r2SCAN+U run on monoclinic O₄₀PbRb₁₆Ti₁₅ (space group #8) finished: ρ = 4.00 g cm⁻³, energy above the convex hull of competing phases = 13 meV atom⁻¹
r²SCAN run on tetragonal GeSc₃Te (space group #129) finished: ρ = 4.96 g cm⁻³, energy above the convex hull of competing phases = 41 meV atom⁻¹, atomisation energy per atom = 4.64 eV per atom, N(EF) = 0.64 per eV per atom
r²SCAN run on tetragonal Al₁₇Pt₉Zn (space group #119) finished: ρ = 8.18 g cm⁻³, energy above the convex hull of competing phases = 18 meV atom⁻¹, atomisation energy per atom = 5.14 eV per atom, N(EF) = 0.41 per eV per atom
r²SCAN run on cubic KORb (space group #216) finished: ρ = 3.30 g cm⁻³, energy above the convex hull of competing phases = 13 meV atom⁻¹, atomisation energy per atom = 2.58 eV per atom
r²SCAN run on hexagonal C₃In₂N₆ (space group #182) finished: ρ = 3.77 g cm⁻³, atomisation energy per atom = 5.17 eV per atom
r²SCAN run on rhombohedral C₆Sc₆W (space group #148) finished: ρ = 5.06 g cm⁻³, energy above the convex hull of competing phases = 49 meV atom⁻¹, atomisation energy per atom = 6.55 eV per atom, N(EF) = 0.23 per eV per atom
r2SCAN+rVV10 run on rhombohedral InP₃ (space group #166) finished: ρ = 4.30 g cm⁻³, energy above the convex hull of competing phases = 25 meV atom⁻¹, atomisation energy per atom = 3.48 eV per atom, N(EF) = 0.11 per eV per atom
r²SCAN run on Ca2WTeO8 (space group I-4) finished: ρ = 5.51 g cm⁻³, energy above the convex hull of competing phases = 26 meV atom⁻¹, atomisation energy per atom = 5.49 eV per atom
r2SCAN+rVV10 run on orthorhombic Cl₃KSn (space group #62) finished: ρ = 2.95 g cm⁻³, energy above the convex hull of competing phases = 30 meV atom⁻¹, atomisation energy per atom = 3.30 eV per atom
r²SCAN run on KMnS2 (space group Pnma) finished: ρ = 2.84 g cm⁻³, energy above the convex hull of competing phases = -22 meV atom⁻¹, atomisation energy per atom = 3.70 eV per atom
r²SCAN run on orthorhombic GaGeNi (space group #64) finished: ρ = 7.73 g cm⁻³, energy above the convex hull of competing phases = 59 meV atom⁻¹, atomisation energy per atom = 4.03 eV per atom, N(EF) = 0.31 per eV per atom
r²SCAN run on tetragonal Ba₂Gd₅Te₇ (space group #139) finished: ρ = 6.87 g cm⁻³, energy above the convex hull of competing phases = 122 meV atom⁻¹, atomisation energy per atom = 4.49 eV per atom, N(EF) = 0.61 per eV per atom
r²SCAN run on orthorhombic B₄NbPbTa₃ (space group #71) finished: ρ = 12.20 g cm⁻³, energy above the convex hull of competing phases = 96 meV atom⁻¹, atomisation energy per atom = 7.11 eV per atom, N(EF) = 0.32 per eV per atom
r²SCAN run on trigonal NOTi₆ (space group #163) finished: ρ = 4.84 g cm⁻³, energy above the convex hull of competing phases = 17 meV atom⁻¹, atomisation energy per atom = 5.77 eV per atom, N(EF) = 0.48 per eV per atom
r²SCAN run on Ag2TaNiSe4 (space group P-42m) finished: ρ = 5.91 g cm⁻³, energy above the convex hull of competing phases = 47 meV atom⁻¹, atomisation energy per atom = 4.05 eV per atom
r²SCAN run on BiSbO3 (space group P21/c) finished: ρ = 7.52 g cm⁻³, atomisation energy per atom = 4.00 eV per atom
r²SCAN run on rhombohedral O₄PaPr (space group #166) finished: ρ = 8.65 g cm⁻³, energy above the convex hull of competing phases = -210 meV atom⁻¹
r²SCAN run on Si12C11 (space group C222) finished: ρ = 3.14 g cm⁻³, energy above the convex hull of competing phases = 38 meV atom⁻¹, atomisation energy per atom = 6.33 eV per atom
r²SCAN run on triclinic ordered NbSe₁.₅S₁.₅ (space group #2) finished: ρ = 5.00 g cm⁻³, energy above the convex hull of competing phases = 56 meV atom⁻¹, atomisation energy per atom = 4.50 eV per atom
r2SCAN+U run on CrTi23O48 (space group Cm) finished: ρ = 3.72 g cm⁻³, energy above the convex hull of competing phases = 17 meV atom⁻¹
GGA-PBEsol run on hexagonal Laves phase Be₂W finished: ρ = 10.87 g cm⁻³, energy above the convex hull of competing phases = -91 meV atom⁻¹, N(EF) = 0.33 per eV per atom [expt.: density = 10.744 g/cm³ (X-ray density)]
r2SCAN+rVV10 run on rhombohedral IrO₅₆P₇Pb₂₁V₆ (space group #146) finished: ρ = 7.64 g cm⁻³, energy above the convex hull of competing phases = 44 meV atom⁻¹, atomisation energy per atom = 5.13 eV per atom
r²SCAN run on orthorhombic ordered Hf₀.₅ZrTi₀.₅Si₃Se (space group #51) finished: ρ = 5.98 g cm⁻³, energy above the convex hull of competing phases = 7 meV atom⁻¹, atomisation energy per atom = 5.50 eV per atom, N(EF) = 0.16 per eV per atom
HSEsol run on orthorhombic GeS₂₃Sc₂₄Te₁₂ (space group #25) finished: ρ = 3.88 g cm⁻³
r²SCAN run on K2GaIO6 (space group Fm-3m) finished: ρ = 5.24 g cm⁻³, energy above the convex hull of competing phases = 118 meV atom⁻¹, atomisation energy per atom = 3.51 eV per atom
rev-vdW-DF2 run on TiTaS4 (space group Pmc21) finished: ρ = 5.09 g cm⁻³, energy above the convex hull of competing phases = 6 meV atom⁻¹, N(EF) = 0.36 per eV per atom
r²SCAN run on Ti8Ru8Ir8Ga7Si (space group F-43m) finished: ρ = 12.08 g cm⁻³, energy above the convex hull of competing phases = 16 meV atom⁻¹, atomisation energy per atom = 6.17 eV per atom, N(EF) = 0.35 per eV per atom
r²SCAN run on orthorhombic IrNiOs (space group #44) finished: ρ = 18.86 g cm⁻³, energy above the convex hull of competing phases = 26 meV atom⁻¹, atomisation energy per atom = 6.62 eV per atom, N(EF) = 0.72 per eV per atom
r2SCAN+rVV10 run on VSbO4 (space group P21/c) finished: ρ = 4.35 g cm⁻³, energy above the convex hull of competing phases = 44 meV atom⁻¹, atomisation energy per atom = 5.29 eV per atom [expt.: VSbO4 (P42/mnm): density = 5980 kg/m³, or 5.98 g/cm³]
r²SCAN run on orthorhombic BiN₁₂Ni₁₁TiZr₃₅ (space group #25) finished: ρ = 7.23 g cm⁻³, energy above the convex hull of competing phases = 28 meV atom⁻¹, atomisation energy per atom = 6.27 eV per atom, N(EF) = 0.57 per eV per atom
r²SCAN run on CsW9N12 (space group P-62m) finished: ρ = 11.31 g cm⁻³, energy above the convex hull of competing phases = 134 meV atom⁻¹, atomisation energy per atom = 6.32 eV per atom, N(EF) = 0.13 per eV per atom
r2SCAN+rVV10 run on monoclinic ordered Cs₀.₅Li₀.₅GaTeSe (space group #11) finished: ρ = 4.68 g cm⁻³, energy above the convex hull of competing phases = 61 meV atom⁻¹, atomisation energy per atom = 3.27 eV per atom